DFT results

## the Si adatom on Rh/Si-terminated MnP-type RhSi(101), top atoms shifted to the lowest form found in the cut's own cell
RPBE + transition-state theory with r²SCAN vibrations results
remark: the same calculation in r2SCAN missed its lab check on pure metals' adatoms; a lower path may exist
log10 of the defect diffusivity perpendicular to [010] in cm²/s at 300 °C: -7.8
log10 of the surface mass-transport diffusivity δD (cm³/s) at 100 °C across [010], stoichiometric crystal: -30.9
log10 of the surface mass-transport diffusivity δD (cm³/s) at 300 °C across [010], stoichiometric crystal: -23.3
log10 of the surface mass-transport diffusivity δD (cm³/s) at 400 °C across [010], stoichiometric crystal: -21.2

## clean Cu(111), surface Cu atom (bonded to 9 Cu, and to F of the adsorbate; level with the adsorbate-free surface's top heavy atom; one of 5 alike) beside reacted GeF4 (split into F3Ge (on Cu) and F (on Cu)), 1.14 nm⁻² coverage
PBEsol ΔSCF on r²SCAN+rVV10 geometries results
remark: its lab check passed, but had no case like this; other products may be lower
Cu 2p3/2 binding energy (referenced to the Fermi level, calibrated to one measured line): 932.35 eV
ΔE<sub>B</sub>(Cu 2p3/2) relative to the substrate line: -0.46 eV

## substitutional nitrogen impurity (N_O) in low-density (4.75 g cm⁻³) amorphous InGaZnO<sub>4</sub>, at the oxygen site bound to gallium at 1.83 and 1.85 Å and to zinc at 1.90 Å before defect formation
HSE06 results
remark: a learned potential made the glass; not checked against measurements, and a related check on crystals missed; the RPA puts such levels lower in energy; one site in one model; includes a lasting rearrangement of the glass
(1+/1-) CTL below the CBM: 0.89 eV

## monoclinic gallium oxide, Ag replacing Ga, Ga site type: 6 × O at mean 2.00 Å, spin polarization 1 μB at q = -1 and 0 μB at q = -2
r²SCAN results
remark: such barriers missed their lab check, and real ones can be far lower
ΔE<sub>b</sub> for electron capture, q = -1 (classical, from potential energy curves along the configuration coordinate): 0.15 eV
nonradiative electron capture barrier in the Marcus approximation, charge state -1 before capture: 0.14 eV

## OH-terminated 4H-SiC(0001) (one OH per surface Si atom), Hf atom (bonded to 4 F, and to 3 O of the surface) of intact adsorbed HfF4, 1.02 nm⁻² coverage
r²SCAN on r²SCAN+rVV10 geometries results
remark: an idealized termination
Bader charge on Hf in the ground state: 2.76 e
Bader charge on Hf in the core-hole state, including the charge of the hole: 3.00 e
Bader electron gain ΔN of the adsorbate in response to core ionization (overestimates the transferred charge): 0.25

## Sr<sub>5</sub>Ti<sub>4</sub>O<sub>13</sub> member of the Ruddlesden-Popper homologous series, stress σ = 0
r²SCAN+rVV10 results
remark: not checked against measurements
energy relative to 4 perovskite SrTiO3 + 1 rock-salt SrO: -243.8 meV per formula unit

## clean Ru(0001), surface Ru atom (bonded to 9 Ru, and to C and O of the adsorbate; 0.1 Å above the adsorbate-free surface's top heavy atom) beside intact adsorbed butanal, 0.99 nm⁻² coverage
RPBE ΔSCF on r²SCAN+rVV10 geometries results
remark: its lab check passed, but had no case like this
Ru 3d5/2 binding energy (referenced to the Fermi level, calibrated to one measured line): 279.79 eV
ΔE<sub>B</sub>(Ru 3d5/2) relative to the substrate line: -0.21 eV

## α-Ti (P63/mmc), Mo migration by the vacancy mechanism, path: the lowest for long-range travel, on Ti's site, paired with a vacancy of Ti
PBEsol results
remark: a rival form or path lies close; this method missed its lab check
lowest eigenvalue of the saddle-point elastic dipole tensor relative to the orientation-averaged ground state (positive for lattice expansion): -3.0 eV
intermediate principal value of the saddle-point elastic dipole tensor relative to the orientation-averaged ground state (positive = expansive): -2.4 eV
ΔP<sub>max</sub>, largest principal elastic dipole of the transition state after subtracting the orientation-averaged ground-state dipole (positive for dilatation of the crystal): 2.3 eV

## dimerized Si<sub>0.5</sub>Ge<sub>0.5</sub>(100) with OH at the Si end and H at the Ge end of each dimer, on alternating sides of the row, etch step (*Ge)(*GeH)(*Si)Si(OH) + HF(g) → (*GeH)(*Si)SiF(OH) + *GeH (HF breaking the Si-Ge back bond), initial d(Si–O) = 1.66 Å, d(Si–Si) = 2.36 Å, d(Si–Ge) = 2.39 and 2.47 Å at the reacting Si, 2.39 Å bond cleaved, 1.22 nm² supercell
r²SCAN+rVV10 results
remark: its k-points omit Γ, so the gap may be too wide; one random arrangement of the alloy
theoretical gap between the highest occupied and lowest unoccupied levels of the thin slab before reaction, including surface states: 1.49 eV
theoretical electronic gap of the thin slab model at the TS geometry, counting surface states: 1.56 eV
theoretical electronic band gap of the product-adsorbed thin slab, with surface states included: 1.63 eV

## perovskite-phase CaTiO<sub>3</sub> with Mg occupying 1 of the Ti sites and La occupying 2 of the Ca sites in 8 formula units, minimum-energy configuration among those examined, symmetry P1, at zero applied stress
PBEsol results
remark: not checked against measurements
softest optical mode frequency at Γ (40 atoms per cell, LO-TO splitting not included): 75 cm⁻¹
ω<sub>max</sub>(Γ) (optical modes, 40-atom cell, no LO-TO splitting): 781 cm⁻¹

## MoSi<sub>2</sub> (molybdenum disilicide) (I4/mmm), freestanding (101) thin film (t = 0.59 nm), 6-atomic-layer slab, both surfaces Si-terminated, unrelaxed spacing of 0.99 Å to the subsurface Mo layer, ordered F adlayer (7.4 atoms/nm²) on the top surface, T = 300 K, transport along [1-1-1]
PBEsol on rescaled r²SCAN geometries results
remark: not checked against measurements
ballistic conductance per unit width for a Fermi level shift of -0.2 eV: 2.28 G₀/nm
ballistic conductance per unit width for a Fermi level shift of -0.1 eV: 2.63 G₀/nm
ballistic conductance per unit width for a Fermi level shift of +0.1 eV: 2.70 G₀/nm
ballistic conductance per unit width for a Fermi level shift of +0.2 eV: 2.34 G₀/nm

## ZrMoGe (Pnma), relaxed using the r2SCAN functional, b the shortest axis and c the longest
LAK results
⟨v<sub>F</sub>⟩: 4.34 ×10⁵ m/s

## the gas-phase ion-pair formation e⁻ + ZnEt(iPr) → Zn(iPr)⁺ + C2H5⁻ + e⁻
B2GP-PLYP-D3(BJ)//ωB97X-D3(BJ) results
remark: not checked against measurements
reaction threshold energy from thermochemistry at 0 K: 9.69 eV

## gas-phase ion-pair formation e⁻ + GeCl3(NHMe) → GeCl3⁻ + NHMe⁺ (rearranged) + e⁻
PBE0-D3(BJ)//ωB97X-D3(BJ) results
remark: not checked against measurements
reaction threshold energy from thermochemistry at 0 K: 5.51 eV

## gaseous GaCl2(NSi2H6), name: dichloro(disilylamido)gallium
PBE0-D3(BJ)//ωB97X-D3(BJ) results
VIE: 9.78 eV

## adlayer of CH<sub>3</sub>C on Si-terminated PtSi(011) (axes b < a < c), A = 1.58 nm²
rev-vdW-DF2 results
work function at a coverage of 0.6 per nm²: 4.81 eV
q<sub>Bader</sub> per adsorbate (average, 0.6 nm⁻²): -1.29 e

## homogeneous gas-phase protolytic reaction between SiCl(CH<sub>3</sub>)<sub>3</sub> and N<sub>2</sub>H<sub>4</sub> producing SiCl(CH<sub>3</sub>)<sub>2</sub>(NHNH<sub>2</sub>) and CH<sub>4</sub>
CCSD(T)//ωB97X-D3(BJ) results
remark: the same calculation in ωB97M-V missed its lab check on activation energies
activation enthalpy at 298 K relative to the separated reactants on the singlet surface: 220.1 kJ/mol

## Nb,N-codoped t-HfO<sub>2</sub> (P42/nmc) with 12.5% Nb on the cation sublattice and 6.25% N on the anion sublattice, unstressed, disorder represented by a single Hf<sub>28</sub>Nb<sub>4</sub>O<sub>60</sub>N<sub>4</sub> quasirandom cell
r²SCAN+rVV10 results
remark: not checked against measurements; the tetragonal cell is distorted, and is tetragonal only on average
polycrystalline bulk modulus in the Hill approximation: 179 GPa
Hill shear modulus, G<sub>H</sub>: 48 GPa

## a-InGaZnO (In:Ga:Zn = 1:4:1), O atom (bonded to 1 In, 2 Ga and 1 Zn at 1.97 to 2.07 Å), pristine, quenched model 1
LAK on r²SCAN geometries results
remark: such values missed their lab check; a learned potential made the glass
¹⁷O C_Q: 2.57 MHz

## crystalline InGaZnO<sub>4</sub> (R3m) containing 4.9×10²⁰ cm⁻³ of substitutional Sn on 4% of the Ga positions, Ga/Zn layer-ordered crystal, periodic neutral dopants, pristine r2SCAN cell, no SOC
LAK on r²SCAN geometries results
remark: not checked against measurements
number of conduction electrons per impurity atom: 1

## P segregant at the coincidence interface between Mo(110) and β-Si<sub>3</sub>N<sub>4</sub>(0001), one impurity atom per 1.05 nm², near-coincidence match of 15:2 surface cells, in-plane rotation 19.5°, misfit accommodated by straining Si<sub>3</sub>N<sub>4</sub> 3.6% and 1.5%
PBEsol results
remark: the same calculation in r2SCAN missed its lab check; an idealized interface, with no sites tried inside the Si3N4; the fracture surfaces are metastable; includes a transfer of charge that parted faces wouldn't have
Δ(2γ_int) per solute atom in the Rice-Wang model, solute on the Si<sub>3</sub>N<sub>4</sub> fracture surface (negative = embrittling): 0.51 eV

## (2×1)-reconstructed Si(100) with each dimer capped by one NH<sub>2</sub> and one H (NH<sub>2</sub> groups all on the same side of the row), reaction NH2* + BuSH → SBu* + NH3 (BuSH = butanethiol), 1.18 nm² supercell, gas pressure 10 Pa
transition-state theory on ωB97M-V//r²SCAN+rVV10 results
remark: r2SCAN+rVV10 missed its lab check on sticking probabilities
log10 of net reaction events per site per second at 150 °C, disregarding competing reactions: -4.2
log10 of net reaction events per site per second at 250 °C, disregarding competing reactions: -3.8
log10 of net reaction events per site per second at 350 °C, disregarding competing reactions: -3.6
log10 of net reaction events per site per second at 450 °C, disregarding competing reactions: -3.4

## elementary step CH<sub>3</sub>NH* → CH<sub>3</sub>N* + H* on the Si-terminated (210) surface of TiSi (cell with b < c < a)
harmonic transition-state theory on RPBE//rev-vdW-DF2 results
log10 k<sub>fwd</sub> (s⁻¹) at 200 °C: 4.5
log10 k<sub>fwd</sub> (s⁻¹) at 300 °C: 6.1
log10 k<sub>fwd</sub> (s⁻¹) at 400 °C: 7.1
lg(k<sub>rev</sub>/s⁻¹) at 300 °C, site-normalised, unit coverages: 2.4

## Sb in place of one Sc atom 0.2 Å below the Al/Sc-terminated Al3Sc(111) surface, Sb relaxes off the site
rev-vdW-DF2 results
height h of Sb above the top atoms of the bare surface: 1.22 Å
off-site displacement of Sb: 1.49 Å
distance between Sb and the closest Al atom: 2.95 Å
Bader charge on Sb: -0.60 e
max. host atom displacement: 0.15 Å

## amorphous In-Ga-Zn oxide (In:Ga:Zn = 1:1:2), O atom (bonded to 1 In, 1 Ga and 1 Zn at 1.86 to 2.19 Å), defect-free, quenched sample 4
r²SCAN with semicore states results
remark: such values missed their lab check; a learned potential made the glass; the sign means little, as η is near 1
¹⁷O C_Q: -3.15 MHz

## clean Mo(110), MoO2Cl2 adsorbed on a full inhibitor layer of butylphosphonic acid (bound by BuPO3H2 → PC4H10O3* + ½ H2; 5.9 per nm²), less one molecule per cell,, supercell area of 1.54 nm²
transition-state theory on r²SCAN+rVV10 results
remark: not checked against measurements; the adsorbed precursor has a lower state, perhaps behind a barrier; the adsorbed precursor is ionized, so this holds only at about one per cell; the reference layer relaxed to a lower form; with estimated vibrations
activation energy of non-dissociative desorption at 400 °C (Arrhenius): 1.03 eV
base-10 logarithm of the Arrhenius A factor for non-dissociative desorption in s⁻¹ at 400 °C: 16.4
log10 k<sub>des</sub> (k<sub>des</sub> in s⁻¹) for desorption of the intact molecule at 250 °C: 6.5
log10 k<sub>des</sub> (k<sub>des</sub> in s⁻¹) for desorption of the intact molecule at 400 °C: 8.8
log10 k<sub>des</sub> (k<sub>des</sub> in s⁻¹) for desorption of the intact molecule at 550 °C: 10.1

## wurtzite GaN with Be on 6.25% of the cation sites and compensating vacancies on 2.08% of the N sites, stress-free, one quasi-random Ga45Be3N47 cell
r²SCAN+rVV10 results
mean Born effective charge of gallium at right angles to the c axis: 2.58 e
mean Z*<sub>zz</sub> of Ga (z ∥ c): 2.76 e
mean Born effective charge of beryllium at right angles to the c axis: 1.92 e
mean Z*<sub>zz</sub> of Be (z ∥ c): 1.45 e
mean Born effective charge of nitrogen at right angles to the c axis: -2.59 e
mean Z*<sub>zz</sub> of N (z ∥ c): -2.73 e

## clean α-MoO<sub>3</sub>(010), ligand transfer O* + CCl4 → O-CCl3* + Cl*, which hands Cl to a top Mo atom (originally bonded to 6 O), cell area 1.29 nm²
RPBE//r²SCAN+rVV10 results
remark: not checked against measurements; the slab may be too thin
ΔE<sub>ads</sub> before reaction (negative if bound): 0.21 eV
energy of the product relative to the separated reactants: 1.61 eV

## the aqueous cleavage of the Si-N bond of Si(OH)3-NH2 (a cluster model of silicon nitride) by NH2O⁻, 3 further explicit waters, etchant at 1 mol/L, associative path
ωB97M-V/SMD//B3LYP-D4 results
remark: this method missed its lab check
Gibbs free energy of the reactant complex relative to the separated reactants at 25 °C: -21.3 kJ/mol
free energy of the Si–O bond-forming transition state TS1 relative to the isolated reactants at 25 °C: 16.2 kJ/mol
ΔG of the first intermediate (adduct) vs. separated reactants at 25 °C: 6.3 kJ/mol
ΔG of TS2 vs. separated reactants (H transfer, 25 °C): 23.3 kJ/mol
relative Gibbs energy of the adduct INT2 (25 °C, separated reactants as zero): 1.7 kJ/mol
G<sub>rel</sub> of the 3rd TS (H transfer, T = 25 °C, zero at separated reactants): 2.9 kJ/mol

## polar orthorhombic (Pca21) ZrO2 with Ge on 6.25% of the cation sites, (111) film at -1% biaxial strain, one quasi-random Zr30Ge2O64 cell, uniform polarization reversal with oxygen crossing the cation planes, through Pbcm
r²SCAN results
remark: not checked against measurements
polarization reversal barrier: 151.7 meV per formula unit
total energy change on polarization reversal with the dopant configuration frozen: -5.2 meV per formula unit
½ΔP on switching, c-axis component: 78.3 μC/cm2

## 180° domain boundary on (21-30) in wurtzite MgSe, kinked IDB*, kink spacing 2½ cells, migrating by kink motion
r²SCAN+rVV10 results
Mg mean bond length (domain interior): 2.567 Å
average bond length of Mg at the domain wall: 2.565 Å
mean bond length about Mg atoms at the energy maximum along the wall-migration path: 2.560 Å

## clean GaAs(001) β2(2×4), reaction AsH2C(CH3)3(g) → AsHC(CH3)3* + H* (dissociative adsorption; AsHC(CH3)3 goes to the Ga atom and H to the As atom) at a threefold atom at the trench's edge and the dimer atom that it bears (bare Ga and bare As), surface supercell of 2.55 nm²
r²SCAN+rVV10 results
zero-point vibrational energy (ZPVE) correction to the barrier height, measured from the adsorbed state: -0.10 eV
zero-point energy correction to the transition-state energy relative to the separated reactants: -0.08 eV
change in zero-point energy on adsorption, before reaction: 0.02 eV
difference in zero-point energy between the product and the separated reactants (product minus reactants): 0.00 eV